Computed values

According to DFT-LDA, Os (P63/mmc) has a density of states within about 0.2 eV of the Fermi level of 0.584 states/eV per atom and a mean Fermi velocity of 7.987 10⁵ m/s.
At the DFT (PBE) level, delta-TiH2 (Fm-3m) (at 6 GPa) shows a density of states within about 0.2 eV of the Fermi level of 0.562 states/eV per atom and a mean Fermi velocity of 1.944 10⁵ m/s.
At the vdW-DF2 level, NiAl3 (P-6m2) (on the lattice of AgAl3) (remark: doubtful) shows a density of states within about 0.2 eV of the Fermi level of 0.673 states/eV per atom and a mean Fermi velocity of 5.801 10⁵ m/s.
At the DFT (PBEsol) level, tantalum trialuminide (P4/mmm) shows a density of states within about 0.2 eV of the Fermi level of 0.391 states/eV per atom, a mean Fermi velocity of 6.092 10⁵ m/s, a Drude plasma energy (mean over directions) of 5.699 eV, a Drude plasma energy (in the basal plane) of 6.119 eV, a Drude plasma energy (along c) of 4.752 eV and a resistivity times mean free path, ρλ (mean over directions) of 11.36 10⁻¹⁶ Ω m².
In the lab, unstrained K (bcc, Im-3m) shows a plasma energy of 3.72 eV (optical). At the PBE+D3(BJ) level, bcc potassium ((110) plane strained biaxially by -0.8%) shows a density of states within about 0.2 eV of the Fermi level of 0.724 states/eV per atom, a mean Fermi velocity of 8.375 10⁵ m/s, a Drude plasma energy (mean over directions) of 4.286 eV, a resistivity times mean free path, ρλ (mean over directions) of 21.28 10⁻¹⁶ Ω m², an energy relative to the unstrained cell of 0.240 meV/atom and a mean in-plane stress, positive in tension of -0.061 GPa.
At the PW91 level, rock-salt scandium monosulfide (Fm3̄m) (at p = 8 GPa) shows a density of states within about 0.2 eV of the Fermi level of 0.491 states/eV per atom, a mean Fermi velocity of 7.673 10⁵ m/s, a Drude plasma energy (mean over directions) of 6.906 eV and a resistivity times mean free path, ρλ (mean over directions) of 8.359 10⁻¹⁶ Ω m².
According to DFT (PBEsol), HfNb2N3 (I4/mmm) (on the lattice of HfZr2N3) has a density of states within about 0.2 eV of the Fermi level of 0.419 states/eV per atom, a Drude plasma energy (mean over directions) of 7.262 eV, a Drude plasma energy (in the basal plane) of 8.803 eV, a resistivity times mean free path, ρλ (mean over directions) of 7.752 10⁻¹⁶ Ω m² and a resistivity times mean free path, ρλ (in the basal plane) of 5.401 10⁻¹⁶ Ω m².
According to r2SCAN meta-GGA, IrS2 (P42/mnm) has a density of states within about 0.2 eV of the Fermi level of 0.844 states/eV per atom.